ordered In0.5Al0.5N in No. 160
functional: revPBE+D3(BJ)
hole conductivity effective mass (directional harmonic mean): 0.383 m_e